DFT results

Mo/o-Hf0.5Zr0.5O2/Mo stack in short circuit ((001)-oriented Pca2_1 film, (110)-oriented metal), 8 cation planes thick, ordered alloy, bcc Mo strained to fit the film, abrupt single-domain model, polarization counted from cubic fluorite, with Hf in place of all the outermost cations at its top interface | RPBE on r²SCAN+rVV10 geometries (remark: not checked against measurements; such voltages were far off in lab checks, mostly with the wrong sign) | built-in voltage Vbi (top minus bottom electron barrier, D = 0) -0.07 V
shorted capacitor of wurtzite Al0.67Sc0.33N (0001) on Pt(111) and under Ti(0001), 8 cation planes thick, ordered alloy with zigzag chains of the rarer cation, fcc Pt and hcp Ti strained to fit the film, single domain | PBEsol on r²SCAN+rVV10 geometries (remark: not checked against measurements; an electrode reconstructed; an interface reacted; such voltages were far off in lab checks, mostly with the wrong sign) | built-in voltage Vbi (top minus bottom electron barrier, D = 0) -0.82 V
short-circuited metal-insulator-metal stack (metal: Mo(110), insulator: wurtzite Al0.67Sc0.33N(0001)), 8 cation planes thick, ordered alloy with zigzag chains of the rarer cation, bcc Mo strained to fit the film, abrupt single-domain model, with 1 N removed and 1 O added for each outermost cation at its top interface | LDA on r²SCAN+rVV10 geometries (remark: not checked against measurements; such voltages were far off in lab checks, mostly with the wrong sign) | built-in voltage Vbi (top minus bottom electron barrier, D = 0) -0.20 V
shorted thin-film capacitor of wurtzite-structured Al0.67Sc0.33N(0001) with Ti-terminated TiN(111) as top and bottom electrodes, 8 cation planes thick, ordered alloy with zigzag chains of the rarer cation, rock-salt TiN strained to fit the film, abrupt single-domain model, with W in place of the metal of the electrode's first plane at its top interface | RPBE on r²SCAN+rVV10 geometries (remark: not checked against measurements; the electrode is strained by up to 5.6%; an electrode reconstructed; such voltages were far off in lab checks, mostly with the wrong sign) | built-in voltage Vbi (top minus bottom electron barrier, D = 0) -0.10 V
a shorted capacitor of polar (Pca21) ZrO2 (001) between W(110) electrodes, 8 cation planes thick, bcc W strained to fit the film, abrupt single-domain model, polarization counted from cubic fluorite, with 1/2 O removed for each outermost cation at its top interface | LDA on r²SCAN+rVV10 geometries (remark: not checked against measurements; such voltages were far off in lab checks, mostly with the wrong sign) | built-in voltage Vbi (top minus bottom electron barrier, D = 0) -0.31 V
short-circuited metal-insulator-metal stack (metal: Pt(111), insulator: wurtzite Al0.67Sc0.33N(0001)), 8 cation planes thick, ordered alloy with zigzag chains of the rarer cation, fcc Pt strained to fit the film, abrupt single-domain model, with Mo in place of the metal of the electrode's first plane at its top interface | RPBE on r²SCAN+rVV10 geometries (remark: not checked against measurements; an electrode reconstructed; such voltages were far off in lab checks, mostly with the wrong sign) | built-in voltage Vbi (top minus bottom electron barrier, D = 0) -0.79 V
shorted capacitor of polar (Pca21) Hf0.5Zr0.5O2 (001) on Ti-ended TiN(111) and under Nb-ended NbN(111), 8 cation planes thick, ordered alloy, rock-salt TiN and rock-salt NbN strained to fit the film, abrupt single-domain model, polarization counted from cubic fluorite | PBEsol on r²SCAN+rVV10 geometries (remark: not checked against measurements; an electrode reconstructed; a band edge may be pinned at the Fermi level; electrons in the film probably pin an interface's barrier; such voltages were far off in lab checks, mostly with the wrong sign) | built-in voltage Vbi (top minus bottom electron barrier, D = 0) 0.05 V
a shorted capacitor of polar (Pca21) Hf0.5Zr0.5O2 (001) between RuAl(110) electrodes, 8 cation planes thick, ordered alloy, CsCl-type RuAl strained to fit the film, abrupt single-domain model, polarization counted from cubic fluorite, with 1 O removed for each outermost cation at its top interface | LDA on r²SCAN+rVV10 geometries (remark: not checked against measurements; a band edge may be pinned at the Fermi level; such voltages were far off in lab checks, mostly with the wrong sign) | built-in voltage Vbi (top minus bottom electron barrier, D = 0) -0.64 V